DFT results

PBEsol run on TaNbW3 [#107] (remark: without LO-TO splitting) finished: highest-frequency Γ mode without LO–TO splitting = 248 1/cm
PBEsol run on Mg2CdZnSe4 [#115] finished: volume per atom = 26 Å³ per atom
HSE06+D3 run on HfS2 [#166], -0.5% uniaxial strain along [0001] finished: unit-cell parameter a = 3.618 Å, lattice constant c = 18.32 Å, D_calc = 5.818 g/cm³, average nearest-neighbor distance = 2.532 Å, shortest S–X distance (X in the first shell) = 2.532 Å, longest S–neighbour distance in the first coordination sphere = 2.532 Å [observed: unstrained HfS2 (P-3m1): density 6.03 g/cm³]
LDA+SOC run on HfAg2In [#225] finished: DOS near E_F (about ±0.2 eV) = 0.374 states/eV per atom, ⟨v_F⟩ = 6.695 10⁵ m/s
PBEsol run on MnCo3Ga4 [P4/mmm], +3% uniaxial strain along [001] finished: net spin moment = 0.3 μB/atom
DD-r2SCANH run on Li2Sc2STe3 [#5] finished: calculated band gap E_g = 3.0 eV
PBEsol run on CaCu2SiAs [#107], on the lattice of CaPd2SiAs finished: electron-phonon resistivity at 300 K = 19 micro-ohm cm
r²SCAN run on MoNb4N5 [#187] finished: DOS near E_F (about ±0.2 eV) = 0.215 states/eV per atom